Computed values

Within r²SCAN, Sr3VN3 [P6_3/m] is found to have a cell volume per atom of 19.7 Å3/atom.
Within r2SCAN+rVV10, SeF4 [P2_12_12_1] is found to have a cell volume per atom of 14.5 Å3/atom.
Within r²SCAN, Sr8PdRh3O16 [I-4] is found to have a cell volume per atom of 13.8 Å3/atom.
Within r2SCAN+rVV10, CsBiZnTe3 [Cmcm] is found to have a cell volume per atom of 36.3 Å3/atom.
LaAgAl4 [C2/m] was studied in r²SCAN, where its cell volume per atom equals 20.5 Å3/atom.
Within r²SCAN, MgIrSn2 [Cmcm] is found to have a cell volume per atom of 20.4 Å3/atom.
Within r²SCAN, NiRh2Al4 [R-3m] is found to have a cell volume per atom of 14.2 Å3/atom.
Within r2SCAN+rVV10, LaCeN2I [P2_1/m] is found to have a cell volume per atom of 24.5 Å3/atom.